Calculated properties

LaYCo₂C₂ (space group No. 115)
functional: r2SCAN
net magnetization: 0.00 μB per atom

Cu₂Hg₂SiSe₅ (space group No. 81)
functional: r2SCAN+rVV10
net magnetization: 0.00 μB per atom

ZrGe₃ (space group No. 221)
functional: r2SCAN
net magnetization: 0.00 μB per atom

antiperovskite La3AlN (space group Pm-3m)
functional: SCAN
net magnetization: 0.00 μB per atom

Mg₉Mn₆V₅O₂₀ (space group No. 119)
functional: r2SCAN+U
net magnetization: 0.38 μB per atom

TiTaO₄ (space group No. 2)
functional: r2SCAN+U
remark: the magnetic order is undecided
net magnetization: 0.17 μB per atom

Mg₂Ga₂PN₅ (space group No. 29)
functional: r2SCAN+rVV10
net magnetization: 0.00 μB per atom

Hf₂W₂MoTc₂Zn (space group No. 123)
functional: r2SCAN
net magnetization: 0.00 μB per atom

CaF2 (space group I4/mmm)
functional: r2SCAN
net magnetization: 0.00 μB per atom

YCoC (space group No. 63)
functional: r2SCAN
net magnetization: 0.40 μB per atom

patrónite (VS₄)
functional: r2SCAN+rVV10
net magnetization: 0.00 μB per atom

Mn2CoAl3 (space group C2/m)
functional: r2SCAN
net magnetization: 0.00 μB per atom

In₃O₄ (space group No. 147)
functional: r2SCAN
net magnetization: 0.00 μB per atom

CaFeCoAl₂ (space group No. 119)
functional: r2SCAN
net magnetization: 0.76 μB per atom

VO (space group Pmmn)
functional: HSEsol
net magnetization: 0.00 μB per atom

NbPdS₃ (space group No. 71)
functional: r2SCAN+rVV10
net magnetization: 0.00 μB per atom

HfTi2O5 (space group P63/mmc)
functional: r2SCAN+U
net magnetization: 0.00 μB per atom

ZrTaV₂Se₆ (space group No. 2)
functional: r2SCAN+rVV10
net magnetization: 0.00 μB per atom

NiFeHfO5 (space group P-1)
functional: r2SCAN+U
remark: the magnetic order is undecided
net magnetization: 0.50 μB per atom

SrY₃HfN₅ (space group No. 11)
functional: r2SCAN
net magnetization: 0.00 μB per atom

Cu₂OsTaO₆ (space group No. 148)
functional: r2SCANh
net magnetization: 0.00 μB per atom

TiCu₄As₂P₂ (space group No. 10)
functional: r2SCAN+rVV10
net magnetization: 0.00 μB per atom

Li₂Si₂O₅·10H₂O (space group No. 5)
functional: r2SCAN
net magnetization: 0.00 μB per atom

CsRb₃MgCr₃Cl₁₂ (space group No. 148)
functional: r2SCAN+rVV10
net magnetization: 0.60 μB per atom